Calculated properties

Sc3Se2S (Immm), (001) surface, 11.4 Å film by HISS (remark: doubtful: it includes the strain energy of another functional's geometry) → γ_surf 0.69 J/m^2
Mn6Ge2P (P-62m), (10-10) surface, 16.4 Å film by GGA-PBEsol → γ_surf 2.28 J/m^2